Ga2IrLi (No. 225) by SCAN => electronic density of states near the Fermi level (within about 0.4 eV) 0.397 states/eV per atom
2H-NbSe2 by LDA => electronic density of states near the Fermi level (within about 0.4 eV) 0.740 states/eV per atom
Ag3AuSc2 (No. 99), substitutional In impurity at the Ag site (next to 5 Ag and 5 Sc), 1 in 12 by r²SCAN+rVV10 => electronic density of states near the Fermi level (within about 0.4 eV) 0.314 states/eV per atom
GeHf4InN2 (No. 187), neutral In vacancy defect, 32-atom cell by revTPSS => electronic density of states near the Fermi level (within about 0.4 eV) 0.430 states/eV per atom